First-principles data

Compound; Symmetry; Case; Theory; Remark; Surface energy [J/m^2]
tetragonal LiRhPdSb; P4/nmm, No. 129; (100) surface plane; r2SCAN; -; 1.10
Zn2GaGeI3; Pmm2; (010) surface, another cut; r2SCAN; may be polar; 0.48
tetragonal BaInSbF; P4/nmm, No. 129; (112) surface plane; r2SCAN+rVV10; -; 0.35
Pt4Ge3Sb2Te3; R3; (10-11) surface; r2SCAN+rVV10; may be polar; 1.14
monoclinic Mg8Ni3Mn2O13; Cm, No. 8; (10-4) surface plane; r2SCAN+U; -; 1.04
WBe2; P63/mmc; (20-21) surface; r2SCAN; -; 3.54
AgAlGeSe4; I-4; (100) surface; r2SCAN+rVV10; -; 0.73
γ-S; P2/c; (12-1) surface; r2SCAN+rVV10; -; 0.14
hexagonal RuB3; P-6m2, No. 187; (20-21) surface plane; r2SCAN; -; 2.27
monoclinic tungsten trioxide; P21/c, No. 14; (101) surface plane; r2SCAN+U; -; 1.04
orthorhombic Ni3Ge; Pmmn, No. 59; (211) surface plane, treated as non-magnetic; r2SCAN; -; 1.92
NaInO2; R-3m; (10-17) surface; r2SCAN; -; 0.92
rhombohedral ZnInPTe; R3m, No. 160; (01-18) surface plane; r2SCAN; -; 0.51
monoclinic MgAl3GeN5; P21, No. 4; (001) surface plane; r2SCAN; -; 2.00
LaSm2Th4N7; R-3m; (01-18) surface; r2SCAN; -; 1.26
hexagonal Sc2Tc3Ru; P63/mmc, No. 194; (11-21) surface plane; r2SCAN; -; 2.50
trigonal NaLiTe6; P3m1, No. 156; (10-11) surface plane; r2SCAN+rVV10; -; 0.30
monoclinic SrBi2O4; C2/c, No. 15; (110) surface plane; r2SCAN+rVV10; -; 0.46
Cu3GaS4; I-42m; (102) surface; r2SCAN; -; 0.57
LaNiP; P63/mmc; (20-23) surface, no spin; r2SCAN; -; 1.27
hexagonal V3MoN4; P63/mmc, No. 194; (10-12) surface plane; r2SCAN; -; 2.59
Sn2Sb; I41/amd; (001) surface; r2SCAN+rVV10; -; 0.60
tetragonal Ag2BiZn2GaTe2O12; I41/acd, No. 142; (110) surface plane; r2SCAN; perhaps lowered by a distortion; 1.01
WS2; R3m; (0001) surface; r2SCAN+rVV10; -; 0.19